Relaxed structures from a DFT study of an adlayer of MeCp on Al-terminated D023-ZrAl3(110)

They can include metastable forms and reference structures, such as a clean host or a free molecule. Learned potentials proposed many of the starting structures, and made any amorphous part.

A slab (Al66C36H42Zr18), relaxed in rev-vdW-DF2 with the first 48 atoms held:
162
Lattice="12.1265 0 0 -0.2084 12.1247 0 0 0 27.5" pbc="T T F"
Al 6.063 0 6
Al 0.993 1.01 6
Al 8.05 2.021 6
Al 2.979 3.031 6
Al 10.036 4.042 6
Al 4.966 5.052 6
Al -0.104 6.062 6
Al 6.952 7.073 6
Al 1.882 8.083 6
Al 8.938 9.094 6
Al 3.869 10.104 6
Al 10.925 11.114 6
Al 3.529 0.505 7.417
Zr 10.662 1.439 7.417
Zr 5.437 2.602 7.417
Al 0.444 3.537 7.417
Al 7.502 4.546 7.417
Zr 2.508 5.481 7.417
Zr 9.41 6.644 7.417
Al 4.416 7.579 7.417
Al 11.474 8.588 7.417
Zr 6.481 9.523 7.417
Zr 1.256 10.685 7.417
Al 8.389 11.62 7.417
Al 6.063 0 8.834
Al 0.993 1.01 8.834
Al 8.05 2.021 8.834
Al 2.979 3.031 8.834
Al 10.036 4.042 8.834
Al 4.966 5.052 8.834
Al -0.104 6.062 8.834
Al 6.952 7.073 8.834
Al 1.882 8.083 8.834
Al 8.938 9.094 8.834
Al 3.869 10.104 8.834
Al 10.925 11.114 8.834
Zr 3.451 0.581 10.25
Al 10.584 1.516 10.25
Al 5.515 2.525 10.25
Zr 0.522 3.46 10.25
Zr 7.423 4.623 10.25
Al 2.43 5.558 10.25
Al 9.488 6.567 10.25
Zr 4.495 7.502 10.25
Zr 11.396 8.665 10.25
Al 6.403 9.599 10.25
Al 1.334 10.608 10.25
Zr 8.467 11.543 10.25
Al 8.05 2.015 11.533
Al -0.104 6.057 11.532
Al 3.869 10.099 11.533
Al 1.009 1.018 11.71
Al 2.976 3.021 11.704
Al 10.034 4.04 11.663
Al 4.982 5.06 11.71
Al 6.949 7.062 11.704
Al 1.881 8.081 11.662
Al 8.954 9.101 11.71
Al 10.921 11.104 11.704
Al 5.853 12.123 11.662
Zr 10.659 1.433 13.001
Zr 5.443 2.609 13.032
Zr 2.505 5.475 13
Zr 9.416 6.651 13.032
Zr 6.478 9.516 13.001
Zr 1.262 10.692 13.032
Al 0.5 3.458 13.325
Al 4.473 7.499 13.326
Al 8.446 11.541 13.326
Al 3.469 0.594 13.432
Al 7.442 4.636 13.432
Al 11.415 8.677 13.431
Al 8.07 2.024 14.146
Al -0.084 6.065 14.146
Al 3.889 10.107 14.146
Al 10.091 4.009 14.479
Al 1.937 8.05 14.479
Al 5.909 12.092 14.479
Al 0.976 0.967 14.613
Al 3.002 3.086 14.62
Al 4.947 5.01 14.611
Al 6.975 7.127 14.622
Al 8.921 9.051 14.613
Al 10.948 11.168 14.621
H 4.88 0.645 16.38
H 1.345 3.932 16.389
H 8.849 4.675 16.381
H 5.342 7.98 16.403
H 0.696 8.717 16.381
H 9.317 12.021 16.402
C 5.907 0.264 16.539
C 9.878 4.301 16.539
C 1.724 8.341 16.539
C 1.177 1.691 16.616
C 1.863 2.998 16.618
C 5.151 5.739 16.612
C 5.851 7.039 16.623
C 9.126 9.781 16.615
C 9.826 11.08 16.622
H 0.076 1.719 16.675
H 4.05 5.779 16.666
H 8.025 9.819 16.67
H 6.966 2.261 16.792
H 10.926 6.303 16.795
H 2.774 10.343 16.793
C 6.86 1.223 17.114
C 10.824 5.265 17.118
C 2.672 9.305 17.116
H 9.436 2.194 17.242
H 1.28 6.236 17.242
H 5.244 10.286 17.244
C 10.019 3.105 17.37
C 1.864 7.146 17.37
C 5.833 11.194 17.371
C 1.933 0.865 17.518
C 2.953 2.89 17.503
C 5.895 4.901 17.512
C 6.937 6.914 17.512
C 9.872 8.944 17.515
C 10.914 10.958 17.51
H 5.675 3.857 17.734
H 9.652 7.9 17.74
H 1.515 11.945 17.748
H 3.631 3.703 17.756
H 7.623 7.718 17.772
H 11.601 11.761 17.767
C 3.003 1.582 18.053
C 6.971 5.603 18.054
C 10.948 9.647 18.055
C 7.521 0.614 18.157
C 11.487 4.659 18.161
C 3.336 8.698 18.158
C 10.982 3.317 18.333
C 2.829 7.357 18.331
C 6.8 11.4 18.331
H 8.305 1.059 18.773
H 0.14 5.108 18.779
H 4.116 9.146 18.776
H 4.996 1.331 18.867
H 8.957 5.343 18.883
H 0.809 9.387 18.882
C 3.947 1.109 19.112
C 7.907 5.112 19.113
C 11.885 9.159 19.114
H 7.821 4.025 19.247
H 3.859 0.025 19.268
H 10.892 1.408 19.332
H 2.733 5.451 19.336
H 11.796 8.073 19.254
H 6.702 9.492 19.331
H 0.376 2.167 19.358
C 11.42 2.371 19.406
H 4.347 6.203 19.355
C 3.265 6.412 19.405
H 8.316 10.245 19.356
C 7.234 10.453 19.404
H 3.721 1.607 20.07
H 7.669 5.59 20.078
H 11.65 9.642 20.078
H 11.216 2.79 20.405
H 3.067 6.834 20.405
H 7.032 10.873 20.404

A slab (Al66C36H42Zr18), relaxed in rev-vdW-DF2 with the first 48 atoms held:
162
Lattice="12.1265 0 0 -0.2084 12.1247 0 0 0 27.5" pbc="T T F"
Al 6.063 0 6
Al 0.993 1.01 6
Al 8.05 2.021 6
Al 2.979 3.031 6
Al 10.036 4.042 6
Al 4.966 5.052 6
Al -0.104 6.062 6
Al 6.952 7.073 6
Al 1.882 8.083 6
Al 8.938 9.094 6
Al 3.869 10.104 6
Al 10.925 11.114 6
Al 3.529 0.505 7.417
Zr 10.662 1.439 7.417
Zr 5.437 2.602 7.417
Al 0.444 3.537 7.417
Al 7.502 4.546 7.417
Zr 2.508 5.481 7.417
Zr 9.41 6.644 7.417
Al 4.416 7.579 7.417
Al 11.474 8.588 7.417
Zr 6.481 9.523 7.417
Zr 1.256 10.685 7.417
Al 8.389 11.62 7.417
Al 6.063 0 8.834
Al 0.993 1.01 8.834
Al 8.05 2.021 8.834
Al 2.979 3.031 8.834
Al 10.036 4.042 8.834
Al 4.966 5.052 8.834
Al -0.104 6.062 8.834
Al 6.952 7.073 8.834
Al 1.882 8.083 8.834
Al 8.938 9.094 8.834
Al 3.869 10.104 8.834
Al 10.925 11.114 8.834
Zr 3.451 0.581 10.25
Al 10.584 1.516 10.25
Al 5.515 2.525 10.25
Zr 0.522 3.46 10.25
Zr 7.423 4.623 10.25
Al 2.43 5.558 10.25
Al 9.488 6.567 10.25
Zr 4.495 7.502 10.25
Zr 11.396 8.665 10.25
Al 6.403 9.599 10.25
Al 1.334 10.608 10.25
Zr 8.467 11.543 10.25
Al 8.047 2.016 11.527
Al -0.098 6.074 11.541
Al 10.03 4.044 11.648
Al 1.895 8.09 11.607
Al 3.865 10.086 11.594
Al 1.019 1.005 11.715
Al 2.976 3.01 11.704
Al 4.985 5.06 11.702
Al 6.95 7.066 11.695
Al 8.958 9.102 11.705
Al 10.934 11.102 11.696
Al 5.844 12.116 11.651
Zr 10.653 1.442 12.982
Zr 5.451 2.605 13.021
Zr 2.509 5.468 13.002
Zr 9.412 6.65 13.024
Zr 6.489 9.519 13.003
Zr 1.26 10.668 13.137
Al 0.495 3.468 13.312
Al 4.476 7.513 13.338
Al 8.432 11.552 13.286
Al 3.488 0.573 13.436
Al 7.454 4.623 13.394
Al 11.37 8.672 13.429
Al 8.083 2.011 14.149
Al 12.018 6.012 14.167
Al 1.855 7.935 14.297
Al 3.975 10.096 14.288
Al 10.061 3.983 14.45
Al 5.949 12.102 14.459
Al 0.929 1.038 14.582
Al 3.023 3.082 14.586
Al 4.981 5.005 14.597
Al 6.989 7.113 14.585
Al 8.91 9.075 14.623
Al 10.856 11.225 14.567
H 1.234 10.588 15.54
C 1.952 9.823 15.916
H 8.961 11.935 16.221
H 1.409 3.965 16.332
H 9.88 6.571 16.281
H 4.967 0.691 16.38
H 8.632 4.222 16.419
H 5.591 7.995 16.387
H 0.515 8.187 16.4
C 1.554 8.527 16.409
C 6.036 0.441 16.518
H 6.776 2.587 16.49
C 9.724 4.327 16.509
C 3.216 10.138 16.514
C 9.576 11.094 16.537
H 0.039 1.822 16.644
C 1.134 1.751 16.622
C 1.885 3.012 16.572
C 5.263 5.78 16.634
H 4.169 5.859 16.594
C 6.042 7.033 16.642
H 3.621 11.148 16.568
C 9.074 9.729 16.698
C 10.257 5.666 16.755
H 7.99 9.592 16.8
C 6.869 1.587 16.914
C 2.547 8.092 17.346
C 10.766 11.197 17.282
C 2.998 2.861 17.423
C 10.434 3.465 17.445
C 3.543 9.066 17.395
H 11.342 12.11 17.412
C 1.854 0.907 17.532
H 5.732 10.525 17.499
C 6.167 11.522 17.48
H 10.237 2.401 17.575
H 3.728 3.639 17.631
C 5.899 4.934 17.602
H 2.168 5.981 17.608
C 7.069 6.875 17.594
C 9.997 9.082 17.594
C 11.255 5.575 17.706
H 1.369 12.015 17.807
H 5.613 3.914 17.851
H 7.807 7.63 17.858
C 11.018 9.96 17.946
C 7.65 1.215 17.988
C 2.987 1.569 18.009
H 9.914 8.059 17.962
H 4.416 9.018 18.045
H 11.856 6.403 18.08
C 11.354 4.209 18.158
C 6.991 5.587 18.176
C 2.47 6.865 18.194
C 7.136 11.977 18.347
H 8.375 1.847 18.501
H 0.981 9.889 18.552
H 3.432 6.654 18.682
H 4.973 1.375 18.855
H 8.924 5.019 18.968
H 1.713 6.984 18.989
C -0.029 9.725 18.956
C 3.935 1.073 19.055
H 1.158 4.051 19.132
H 3.703 12.101 19.134
H 0.106 2.636 19.346
C 0.112 3.733 19.268
C 7.867 5.056 19.267
H -0.071 8.697 19.346
H 8.849 11.101 19.334
C 7.763 11.225 19.477
H 7.558 4.043 19.561
H 7.323 10.223 19.584
H -0.152 10.409 19.813
H 3.657 1.482 20.042
H 11.902 4.141 20.236
H 7.803 5.701 20.159
H 7.622 11.76 20.431

A slab (Al66C36H42Zr18), relaxed in rev-vdW-DF2 with the first 48 atoms held:
162
Lattice="12.1265 0 0 -0.2084 12.1247 0 0 0 27.5" pbc="T T F"
Al 6.063 0 6
Al 0.993 1.01 6
Al 8.05 2.021 6
Al 2.979 3.031 6
Al 10.036 4.042 6
Al 4.966 5.052 6
Al -0.104 6.062 6
Al 6.952 7.073 6
Al 1.882 8.083 6
Al 8.938 9.094 6
Al 3.869 10.104 6
Al 10.925 11.114 6
Al 3.529 0.505 7.417
Zr 10.662 1.439 7.417
Zr 5.437 2.602 7.417
Al 0.444 3.537 7.417
Al 7.502 4.546 7.417
Zr 2.508 5.481 7.417
Zr 9.41 6.644 7.417
Al 4.416 7.579 7.417
Al 11.474 8.588 7.417
Zr 6.481 9.523 7.417
Zr 1.256 10.685 7.417
Al 8.389 11.62 7.417
Al 6.063 0 8.834
Al 0.993 1.01 8.834
Al 8.05 2.021 8.834
Al 2.979 3.031 8.834
Al 10.036 4.042 8.834
Al 4.966 5.052 8.834
Al -0.104 6.062 8.834
Al 6.952 7.073 8.834
Al 1.882 8.083 8.834
Al 8.938 9.094 8.834
Al 3.869 10.104 8.834
Al 10.925 11.114 8.834
Zr 3.451 0.581 10.25
Al 10.584 1.516 10.25
Al 5.515 2.525 10.25
Zr 0.522 3.46 10.25
Zr 7.423 4.623 10.25
Al 2.43 5.558 10.25
Al 9.488 6.567 10.25
Zr 4.495 7.502 10.25
Zr 11.396 8.665 10.25
Al 6.403 9.599 10.25
Al 1.334 10.608 10.25
Zr 8.467 11.543 10.25
Al 8.055 2.026 11.535
Al 10.048 4.05 11.599
Al -0.103 6.064 11.608
Al 1.888 8.085 11.608
Al 3.864 10.086 11.577
Al 5.844 12.122 11.633
Al 1.019 1.006 11.7
Al 2.977 3.017 11.694
Al 4.988 5.064 11.697
Al 6.961 7.069 11.688
Al 8.968 9.092 11.713
Al 10.934 11.091 11.697
Zr 10.662 1.438 12.989
Zr 5.452 2.61 13.006
Zr 2.521 5.472 13.006
Zr 6.485 9.532 12.989
Zr 9.406 6.627 13.1
Zr 1.276 10.676 13.127
Al 0.499 3.487 13.316
Al 4.461 7.529 13.305
Al 8.439 11.559 13.283
Al 3.503 0.578 13.384
Al 7.418 4.624 13.406
Al 11.393 8.649 13.427
Al 8.072 2 14.165
Al 10.024 3.921 14.309
Al -0.035 5.993 14.333
Al 1.888 7.949 14.3
Al 3.984 10.117 14.254
Al 5.946 12.109 14.421
Al 0.963 1.037 14.548
Al 6.904 7.165 14.546
Al 3.033 3.072 14.56
Al 4.971 5.005 14.604
Al 8.884 9.11 14.598
Al 10.881 11.209 14.55
H 1.387 10.771 15.463
H 9.304 6.377 15.643
C 2.094 9.984 15.831
C 10.047 5.668 16.048
H 4.947 0.709 16.34
H 6.605 2.698 16.34
H 1.573 3.904 16.34
H 5.267 7.888 16.263
C 1.64 8.7 16.325
H 9.162 12.019 16.264
H 0.57 8.487 16.352
C 6.026 0.515 16.471
C 11.353 6.044 16.521
C 3.324 10.277 16.494
H 3.778 11.263 16.526
C 1.254 1.698 16.619
H 0.16 1.767 16.592
C 2.029 2.947 16.596
H 8.746 3.935 16.569
C 9.744 4.376 16.576
C 5.832 7.011 16.58
H 11.653 7.088 16.6
C 9.697 11.114 16.553
H 4.136 5.594 16.708
C 5.228 5.679 16.696
H 7.961 9.773 16.72
C 9.056 9.804 16.67
C 6.798 1.721 16.786
C 2.58 8.259 17.318
C 10.863 11.082 17.342
C 11.771 5.01 17.417
C 6.943 7.043 17.444
C 3.592 9.21 17.401
C 3.104 2.784 17.492
C 10.814 4.002 17.456
H 2.314 6.137 17.473
H 5.865 10.644 17.541
C 6.246 11.661 17.461
H 11.533 11.923 17.498
C 1.924 0.847 17.557
H 7.587 7.903 17.608
C 9.879 9.049 17.575
H 3.861 3.534 17.71
C 6.027 4.977 17.659
C 7.633 1.444 17.85
H 1.425 11.956 17.82
H 10.524 1.892 17.87
H 9.691 8.026 17.902
H 5.863 3.957 18.004
H 0.558 5.009 18.005
C 10.972 9.814 17.978
C 3.047 1.496 18.078
C 7.067 5.794 18.105
C 2.466 7.012 18.125
H 4.447 9.146 18.072
C 7.426 0.084 18.274
H 8.321 2.143 18.32
C 10.845 2.819 18.37
H 3.367 6.84 18.731
H 0.887 9.675 18.712
H 11.853 2.663 18.78
H 9.11 5.635 18.814
H 1.597 7.052 18.803
H 5.004 1.288 18.975
C -0.145 9.449 19.02
C 3.964 0.974 19.14
H 10.161 2.968 19.224
C 8.078 5.47 19.161
H 3.737 12 19.185
H 11.925 8.378 19.267
H 9.004 11.479 19.253
C 7.916 11.544 19.417
H 7.994 4.422 19.483
H 7.541 10.522 19.574
H 7.927 6.105 20.049
H 11.789 10.009 19.951
H 3.656 1.351 20.13
H 7.762 12.106 20.353

A slab (Al66C42H49Zr18), relaxed in rev-vdW-DF2 with the first 48 atoms held:
175
Lattice="12.1265 0 0 -0.2084 12.1247 0 0 0 27.5" pbc="T T F"
Al 6.063 0 6
Al 0.993 1.01 6
Al 8.05 2.021 6
Al 2.979 3.031 6
Al 10.036 4.042 6
Al 4.966 5.052 6
Al -0.104 6.062 6
Al 6.952 7.073 6
Al 1.882 8.083 6
Al 8.938 9.094 6
Al 3.869 10.104 6
Al 10.925 11.114 6
Al 3.529 0.505 7.417
Zr 10.662 1.439 7.417
Zr 5.437 2.602 7.417
Al 0.444 3.537 7.417
Al 7.502 4.546 7.417
Zr 2.508 5.481 7.417
Zr 9.41 6.644 7.417
Al 4.416 7.579 7.417
Al 11.474 8.588 7.417
Zr 6.481 9.523 7.417
Zr 1.256 10.685 7.417
Al 8.389 11.62 7.417
Al 6.063 0 8.834
Al 0.993 1.01 8.834
Al 8.05 2.021 8.834
Al 2.979 3.031 8.834
Al 10.036 4.042 8.834
Al 4.966 5.052 8.834
Al -0.104 6.062 8.834
Al 6.952 7.073 8.834
Al 1.882 8.083 8.834
Al 8.938 9.094 8.834
Al 3.869 10.104 8.834
Al 10.925 11.114 8.834
Zr 3.451 0.581 10.25
Al 10.584 1.516 10.25
Al 5.515 2.525 10.25
Zr 0.522 3.46 10.25
Zr 7.423 4.623 10.25
Al 2.43 5.558 10.25
Al 9.488 6.567 10.25
Zr 4.495 7.502 10.25
Zr 11.396 8.665 10.25
Al 6.403 9.599 10.25
Al 1.334 10.608 10.25
Zr 8.467 11.543 10.25
Al -0.1 6.058 11.533
Al 3.884 10.123 11.538
Al 6.081 0.01 11.616
Al 0.976 0.986 11.618
Al 8.041 2.005 11.615
Al 10.023 4.045 11.649
Al 2.962 3.002 11.731
Al 4.988 5.051 11.715
Al 6.945 7.058 11.707
Al 1.885 8.091 11.663
Al 8.95 9.112 11.724
Al 10.909 11.098 11.724
Zr 10.671 1.444 13.01
Zr 2.508 5.489 12.987
Zr 9.425 6.677 13.025
Zr 6.485 9.525 13.022
Zr 1.266 10.689 13.018
Zr 5.432 2.581 13.123
Al 3.453 0.573 13.324
Al 0.485 3.512 13.282
Al 4.484 7.505 13.309
Al 7.48 4.597 13.35
Al 11.367 8.752 13.545
Al 8.527 11.506 13.498
Al -0.059 6.133 14.149
Al 3.876 10.072 14.153
Al 0.998 1.017 14.291
Al 8.195 2.021 14.312
Al 5.825 12.022 14.303
Al 10.167 4.122 14.451
Al 1.948 8.046 14.493
Al 4.87 5.061 14.596
Al 6.994 7.032 14.568
Al 2.867 3.129 14.676
Al 8.857 8.991 14.785
Al 11.092 11.241 14.924
H 5.263 2.572 15.253
C 6.025 1.758 15.576
C 7.249 2.245 16.235
H 7.494 3.309 16.182
H 1.048 2.99 16.305
H 4.515 0.295 16.363
H 8.939 4.498 16.422
H 0.981 9.094 16.364
C 5.511 0.728 16.456
C 10.01 4.236 16.511
C 6.136 6.804 16.544
H 5.826 7.855 16.506
C 1.843 8.425 16.533
H 2.088 0.487 16.623
H 11.842 0.632 16.631
H 10.004 1.977 16.626
C 2.101 2.77 16.581
C 5.109 5.739 16.615
H 9.308 10.459 16.576
H 4.045 6.01 16.661
C 8.951 9.427 16.771
H 3.474 9.996 16.87
C 11.275 11.753 16.953
C 2.316 1.42 17.135
C 10.347 2.915 17.051
H 0.72 6.571 17.199
C 3.025 9.042 17.165
H 10.584 6.264 17.345
H 6.826 10.044 17.259
C 10.723 5.183 17.384
C 7.213 6.377 17.369
C 1.551 7.256 17.363
H 10.959 8.541 17.372
H 1.189 10.82 17.427
C 7.374 1.55 17.47
C 5.636 4.756 17.504
H 8.148 6.917 17.512
C 6.32 0.652 17.62
C 2.572 3.667 17.648
H 2.491 4.75 17.601
C 9.916 8.725 17.632
C 7.735 9.546 17.596
H 9.426 0.288 17.682
H 5.118 3.838 17.778
C 0.194 11.082 17.772
C 10.169 11.947 17.921
C 6.9 5.145 17.973
C 11.214 3.066 18.1
H 8.132 1.765 18.221
C 3.419 8.273 18.237
C 11.412 4.478 18.347
C 2.872 1.525 18.377
C 2.496 7.17 18.352
H 11.687 2.259 18.664
C 3.04 2.926 18.704
H 8.653 4.05 18.671
H 4.923 11.356 18.718
C 7.986 8.993 18.821
C 9.339 8.475 18.851
H 5.206 9.297 18.865
C 5.788 12.015 18.865
H 3.144 0.693 19.027
C 7.698 4.457 19.037
C 11.867 10.92 19.044
H 2.566 6.4 19.119
C 10.523 11.47 19.15
H 5.197 7.56 19.213
C 4.566 8.464 19.17
H 6.639 11.409 19.207
H 7.121 3.635 19.483
C 0.007 5.001 19.548
H 0.195 6.079 19.486
H 5.738 0.591 19.677
H 0.966 4.481 19.687
H 7.297 8.932 19.664
H 7.945 5.17 19.839
H 0.297 10.466 19.866
C 3.612 3.428 19.993
H 3.69 4.525 20.005
H 9.764 6.723 20.044
C 9.969 7.808 20.03
H 11.062 7.933 20.02
H 4.624 3.022 20.172
H 4.213 8.659 20.197
H 8.74 11.995 20.237
C 9.734 11.562 20.416
H 11.536 4.817 20.458
H 2.994 3.12 20.853
H 9.596 10.577 20.887
H 9.584 8.22 20.976
H 10.462 0.074 21.152

A slab (Al66C42H49Zr18), relaxed in rev-vdW-DF2 with the first 48 atoms held:
175
Lattice="12.1265 0 0 -0.2084 12.1247 0 0 0 27.5" pbc="T T F"
Al 6.063 0 6
Al 0.993 1.01 6
Al 8.05 2.021 6
Al 2.979 3.031 6
Al 10.036 4.042 6
Al 4.966 5.052 6
Al -0.104 6.062 6
Al 6.952 7.073 6
Al 1.882 8.083 6
Al 8.938 9.094 6
Al 3.869 10.104 6
Al 10.925 11.114 6
Al 3.529 0.505 7.417
Zr 10.662 1.439 7.417
Zr 5.437 2.602 7.417
Al 0.444 3.537 7.417
Al 7.502 4.546 7.417
Zr 2.508 5.481 7.417
Zr 9.41 6.644 7.417
Al 4.416 7.579 7.417
Al 11.474 8.588 7.417
Zr 6.481 9.523 7.417
Zr 1.256 10.685 7.417
Al 8.389 11.62 7.417
Al 6.063 0 8.834
Al 0.993 1.01 8.834
Al 8.05 2.021 8.834
Al 2.979 3.031 8.834
Al 10.036 4.042 8.834
Al 4.966 5.052 8.834
Al -0.104 6.062 8.834
Al 6.952 7.073 8.834
Al 1.882 8.083 8.834
Al 8.938 9.094 8.834
Al 3.869 10.104 8.834
Al 10.925 11.114 8.834
Zr 3.451 0.581 10.25
Al 10.584 1.516 10.25
Al 5.515 2.525 10.25
Zr 0.522 3.46 10.25
Zr 7.423 4.623 10.25
Al 2.43 5.558 10.25
Al 9.488 6.567 10.25
Zr 4.495 7.502 10.25
Zr 11.396 8.665 10.25
Al 6.403 9.599 10.25
Al 1.334 10.608 10.25
Zr 8.467 11.543 10.25
Al 3.866 10.114 11.516
Al 6.063 0.014 11.597
Al 8.028 2.006 11.617
Al 10.022 4.051 11.645
Al -0.094 6.069 11.553
Al 1.005 1.001 11.675
Al 2.973 3.018 11.724
Al 4.997 5.049 11.713
Al 6.949 7.05 11.708
Al 1.892 8.088 11.692
Al 8.953 9.111 11.725
Al 10.932 11.107 11.682
Zr 10.659 1.456 12.998
Zr 2.515 5.492 12.99
Zr 9.433 6.66 13.026
Zr 6.466 9.521 13.012
Zr 5.429 2.584 13.14
Zr 1.27 10.676 13.078
Al 3.398 0.634 13.313
Al 0.492 3.544 13.298
Al 4.498 7.493 13.317
Al 8.392 11.565 13.333
Al 7.499 4.574 13.355
Al 11.39 8.689 13.421
Al 3.902 10.074 14.102
Al -0.052 6.121 14.186
Al 8.205 2.001 14.334
Al 5.778 12.037 14.265
Al 0.863 1.104 14.458
Al 10.182 4.088 14.473
Al 10.854 11.276 14.503
Al 4.916 5.073 14.561
Al 7.041 7.018 14.575
Al 1.999 7.949 14.616
Al 8.876 9.021 14.724
Al 2.877 3.216 14.776
H 1.551 10.458 15.189
H 5.319 2.6 15.278
C 6.005 1.72 15.594
C 0.831 11.179 15.672
H 2.561 0.587 16.209
H 4.43 0.274 16.286
C 7.278 2.068 16.256
H 7.55 3.127 16.311
C 1.556 0.204 16.363
C 5.423 0.698 16.427
H 8.922 4.289 16.41
H 11.418 9.739 16.375
C 11.778 10.765 16.419
C 10.016 4.155 16.526
H 1.819 9.471 16.516
H 9.297 10.581 16.481
H 1.315 2.84 16.583
C 5.207 5.752 16.56
H 4.165 6.094 16.602
C 6.301 6.745 16.586
H 6.091 7.82 16.6
C 2.154 8.43 16.654
C 8.852 9.597 16.726
C 2.331 3.223 16.812
H 6.709 10.32 16.767
H 10.221 1.915 16.874
H 1.713 5.419 16.857
H 4.376 8.881 16.903
C 10.418 2.926 17.231
H 10.341 6.307 17.181
C 7.507 9.796 17.291
C 2.205 4.59 17.367
C 5.632 4.686 17.405
C 10.537 5.25 17.367
C 7.299 6.218 17.447
C 3.462 8.489 17.352
C 0.722 0.469 17.476
C 7.366 1.28 17.451
H 0.187 7.656 17.501
C 11.613 11.659 17.534
C 6.227 0.494 17.581
H 5.058 3.78 17.6
H 8.237 6.715 17.676
C 1.24 7.866 17.671
H 10.633 8.604 17.766
C 9.58 8.874 17.786
H 3.244 1.411 17.905
C 2.998 2.469 17.906
C 6.888 4.976 17.962
H 0.877 1.271 18.191
H 8.169 1.359 18.183
H 9.566 11.656 18.268
C 11.11 3.278 18.358
C 11.149 4.72 18.475
C 7.465 9.248 18.542
H 5.1 10.884 18.488
C 2.741 4.617 18.62
C 3.32 8.037 18.64
C 10.603 11.645 18.636
H 8.581 3.831 18.71
C 1.931 7.679 18.831
C 5.57 11.838 18.772
C 8.752 8.676 18.861
C 3.222 3.299 18.97
C 7.586 4.181 19.021
H 11.56 2.605 19.088
H 6.611 9.228 19.212
H 10.699 10.738 19.249
H 5.013 0.291 19.318
H 10.956 0.396 19.283
H 6.987 3.306 19.309
H 2.814 5.484 19.27
H 5.298 7.472 19.296
H 6.399 11.633 19.459
H 11.63 6.512 19.564
C 11.646 5.424 19.692
C 4.361 7.875 19.706
H 1.53 7.303 19.771
H 7.734 4.8 19.922
H 0.545 5.114 19.941
H 8.704 6.966 20.185
C 9.073 8.007 20.159
H 4.594 8.831 20.206
C 3.863 2.969 20.28
H 10.155 7.975 20.345
H 4.038 1.89 20.393
H 4.831 3.486 20.398
H 4.014 7.185 20.489
H 11.008 5.179 20.559
H 8.595 8.535 21
H 3.229 3.297 21.121
